Calculated properties

Compound	Symmetry	Case	Method	Remark	Result
monoclinic HfO2(010) sandwiched between TiN(001) electrodes with an excess of 3.7 O atoms/nm²	-	Ti atom (bonded to 2 N at 1.86 Å and 2 O at 1.87 Å; 1.8 Å from the defect's centre; 0.9 Å outside the electrode's outer plane) at a Ti vacancy (in the electrode's outer plane) in a stack	PBEsol ΔSCF on r²SCAN geometries	atoms' shifts narrowly missed their lab check; one small model of the interface; includes a wider rearrangement of the stack; atoms move off their sites	Ti 2p core-level shift relative to the same atom in the defect-free structure 0.15 eV; initial-state contribution to the Ti 2p core-level shift relative to the same atom without the defect -0.32 eV; Ti 2p chemical shift due to final-state effects, relative to the same atom in the defect-free system 0.47 eV
rutile titanium dioxide	-	Ir substituting for Ti (Ir_Ti), charge -1, atom: Ti with 6 O at 1.90 to 2.00 Å, 2.9 Å from the defect	HSE06 ΔSCF on r²SCAN geometries	such values missed their lab check, which had only other elements	Ti 2p core-level binding energy shift from the defect-free crystal -0.49 eV
zircon-type hafnium silicate	-	Ti–vacancy complex (Ti_Hf–V_Hf), charge 0, atom: Ti with 7 O at 1.84 to 2.18 Å, part of the defect	r²SCAN ΔSCF	such values missed their lab check, which had only other elements	Ti 2p core-level shift with respect to Ti_Hf in the 0 charge state -0.28 eV; Ti 2p initial-state CLS vs. Ti_Hf (q = 0) -0.54 eV; final-state contribution to the Ti 2p core-level shift relative to Ti on the Hf site in charge state 0 0.26 eV
ordered Hf0.5Zr0.5O2	Pc, monoclinic	La–Ti complex (La_Hf–Ti_Hf), polar orthorhombic phase, Hf and Zr in alternate (001) planes, charge -1, atom: Ti with 7 O at 1.81 to 2.58 Å, part of the defect	PBEsol ΔSCF on r²SCAN geometries	such values missed their lab check, which had only other elements	Ti 2p core-level shift with respect to Ti_Hf in the 0 charge state -0.31 eV
periclase (magnesium oxide)	-	N–Ti complex (N_O–Ti_Mg), charge +1, atom: Ti with 1 N at 1.82 Å and 5 O at 2.04 to 2.25 Å, part of the defect	PBEsol ΔSCF on r²SCAN geometries	such values missed their lab check, which had only other elements	Ti 2p core-level shift with respect to Ti_Mg in the +2 charge state -1.44 eV
4H-silicon carbide	-	N–Ti complex (N_C–Ti_Si), 4H polytype, charge +1, on the C site with 4 Si at 1.88 to 1.90 Å and the Si site with 4 C at 1.88 to 1.89 Å, atom: Ti with 3 C at 1.98 to 2.01 Å and 1 N at 2.03 Å, part of the defect	r²SCAN ΔSCF	such values missed their lab check, which had only other elements	Ti 2p core-level shift with respect to Ti_Si in the 0 charge state 0.88 eV; Ti 2p initial-state CLS vs. Ti_Si (q = 0) 0.93 eV; final-state contribution to the Ti 2p core-level shift relative to Ti on the Si site in charge state 0 -0.05 eV
orthorhombic-phase Hf0.5Zr0.5O2 with TiN(111) top and bottom electrodes	-	Ti atom (bonded to 3 N at 2.04 to 2.13 Å, 1 O at 2.25 Å and 1 Si at 2.57 Å; bonded to the added Si; in the electrode's outer plane that the polarization points towards) at Si on Zr's site (2.1 Å into the orthorhombic Hf0.5Zr0.5O2 from the electrode's outer plane that the polarization points towards) in a stack	r²SCAN ΔSCF	atoms' shifts narrowly missed their lab check; one small model of the interface; includes a wider rearrangement of the stack; atoms move off their sites; the stack's own moments are left out	Ti 2p core-level shift relative to the same atom in the defect-free structure -0.35 eV
monoclinic hafnium oxide	P21/c, monoclinic	S–Ti complex (S_O–Ti_Hf), charge 0, on the O site with 4 Hf at 2.14 to 2.25 Å, atom: Ti with 5 O at 1.82 to 2.48 Å and 1 S at 2.29 Å, part of the defect	PBEsol ΔSCF on r²SCAN geometries	such values missed their lab check, which had only other elements	Ti 2p core-level shift with respect to Ti_Hf in the 0 charge state -0.68 eV